## LiO4Br, Cl substituting for Br in a sheet, 1 in 4
PBE results
valence band maximum below the vacuum level: 8.13 eV

## SrCuSb (11-20) (No. 194), t_film = 6.7 Å
WC results
surface energy σ: 1.06 J/m²

## PtS2 (P-3m1), sheet, 2 layers
optB88-vdW results
valence band maximum below the vacuum level: 5.69 eV

## CuAg3 (No. 221)
PET-MAD-S 1.6 (machine-learned potential) results
bulk modulus K: 96 GPa

## Hf3Ge3N4O6 (No. 38)
MACE-MPA-0+D3(BJ) (machine-learned potential) results
VRH shear modulus G: 65.47 GPa
Young's modulus E in the Hill approximation: 171.4 GPa
frequency of the highest optical mode at Γ in the computed cell: 708.1 cm⁻¹
Hill-averaged Poisson ratio: 0.309
polycrystalline P-wave velocity: 5.628 km/s
polycrystalline transverse sound velocity: 2.959 km/s

## PtP2SnSe6 (C2), sheet, 2 layers
rev-vdW-DF2 results
electron affinity: 4.75 eV

## YCN (010) (No. 12), t_film = 3.7 Å
HSE06 results
valence band maximum below the vacuum level: 4.57 eV

## ferroelectric LiTaO3, N_{O}, N doping level: 8.33%
r2SCAN results
cell parameter a: 5.156 Å
lattice constant c: 13.88 Å
mean distance between the dopant and its 4 nearest neighbours: 2.146 Å
relative variation of the volume per atom: 1.198 %

## LaRu2P2 (101) (No. 139), t_film = 3.8 Å
PBE results
mean nearest-neighbour distance: 2.434 Å
slab thickness between the outermost nuclei: 2.355 Å
shortest interatomic contact: 2.285 Å

## Ga4AlP5 (100) (No. 44), t_film = 3.9 Å
HSE06@PBE results
theoretical lowest direct bandgap: 2.748 eV

## Ni (110), t_film = 3.7 Å
MACE-MPA-0 (machine-learned potential) results
surface energy σ: 2.40 J/m²
measured: Ni (Fm-3m): mean surface energy 1.94 J/m² (at melting point, in vacuum, zero creep)

## beta-Si3N4 (P63/m), (0001) surface, 4.4 Å film
HSE06@PBE results
valence band maximum below the vacuum level: 6.75 eV

## MoAlB MAB phase (001) (No. 63), t_film = 4.6 Å
PBEsol results
electronic DOS in a window of about ±0.2 eV centered on the Fermi energy: 0.664 states/eV per atom

## GeSb2Te4 (No. 160), ultrathin sheet, 1L
r2SCAN+rVV10 results
remark: doubtful
valence band maximum below the vacuum level: 5.40 eV

## Ni3Al5 (No. 12), neutral v_{Al} (next to 7 Al and 5 Ni), supercell of 32 atoms
PBEsol results
average outward movement of the atoms coordinating the defect site: -0.043 Å
largest host-atom relaxation distance: 0.850 Å

## Au4Ga2Sn4BiSb (P-42m)
PBE results
remark: doubtful: it includes the strain energy of another functional's geometry
formation enthalpy: -0.06 eV atom⁻¹

## NiSn (110) (No. 62), t_film = 9.6 Å
r2SCAN+rVV10 results
electronic DOS in a window of about ±0.2 eV centered on the Fermi energy: 0.523 states/eV per atom

## NbS2 (No. 194)
PBE+D3(BJ) results
electronic DOS in a window of about ±0.2 eV centered on the Fermi energy: 0.854 states/eV per atom

## Zr2OsCu (No. 123)
PBE results
electronic DOS in a window of about ±0.2 eV centered on the Fermi energy: 0.806 states/eV per atom
mean carrier speed at the Fermi energy: 3.231 10⁵ m/s
VRH shear modulus G: 58.29 GPa
Young's modulus E in the Hill approximation: 155.3 GPa
elastic stiffness constant C11: 243.7 GPa
elastic stiffness constant C12: 120.8 GPa

## Ge2SiN4 (No. 9)
r2SCAN results
cell parameter a: 6.719 Å
b lattice parameter: 9.439 Å
lattice constant c: 5.781 Å

## Al6As3PSb2 (No. 5)
PET-OMat-S (machine-learned potential) results
volume: 25.1 Å³/atom

## Fe6Co4NiPt (C2/m)
PBEsol results
volume: 11.4 Å³/atom

## TlI (No. 139), neutral I_{i}, 32-atom supercell at +1% equibiaxial strain parallel to (001), I-rich growth conditions
LDA results
remark: doubtful: it includes the strain energy of another functional's geometry
energy of formation: -0.04 eV

## WGeSi (100) (No. 107), t_film = 6.6 Å
LDA results
remark: doubtful: it includes the strain energy of another functional's geometry
surface energy σ: 2.67 J/m²

## t-LaVO4, N_{O}, N doping level: 12.5%
r2SCAN results
cell parameter a: 7.511 Å
lattice constant c: 6.576 Å
⟨d_NN⟩ at the dopant site: 1.785 Å
relative variation of the volume per atom: 1.711 %

## rocksalt ZrN (No. 225), neutral v_{N}, N-rich limit, 32-atom supercell
PBEsol results
remark: doubtful
energy of formation: 3.53 eV

## ScAlN2, film with its surfaces parallel to the (110) planes, approx. thickness: 8 Å, orientation: {100} (parent cubic basis), substitution: Y for outermost Sc
HSEsol results
electron affinity: 1.47 eV

## rhombohedral Sb (R-3m), neutral N interstitial, 32-atom cell, from the pure elements
PBE+D4 results
remark: doubtful: it includes the strain energy of another functional's geometry
energy of formation: 2.01 eV

## antiperovskite Na3OCl, neutral v_{O}, supercell of 35 atoms
HSE06@PBE results
remark: doubtful
theoretical largest gap near E_F: 2.171 eV

## VAu4 (I4/m), (110) surface, 13.8 Å film
PBE results
mean nearest-neighbour distance: 2.814 Å
slab thickness between the outermost nuclei: 12.72 Å
shortest interatomic contact: 2.751 Å

## wurtzite AlSb (P63mc), (11-20) surface, 8.7 Å film
r2SCAN results
electron affinity: 3.74 eV
measured: AlSb (zincblende, F-43m): electron affinity 3.65 eV

## CdMnO2 (Cm)
TPSS results
magnetization M: 1.23 μ_B/atom